Simulation summary

Crystal; Case; Method; Remark; Core-level Ga 2p binding-energy shift (relative to its element's mean in the defect-free film) [eV]
a-InGaZnO4 obtained at a quenching rate of 270 K ps⁻¹; "Ga atom (neighbours O at 1.85, 1.90, 1.97 and 2.02 Å; H at 1.72 Å; nearest metal Ga at 2.88 Å; 1.72 Å from the defect) at interstitial H (charge -1; as H on metal; nearest metals Ga at 1.7 Å, In at 2.0 Å, In at 2.7 Å, Ga at 3.1 Å and Ga at 3.1 Å)"; LAK ΔSCF on r2SCAN geometries; "not checked against measurements; a learned potential made the glass; usually not the lowest form at this charge; without the cell's charged background, about 0.2 eV higher per unit of positive charge"; 0.18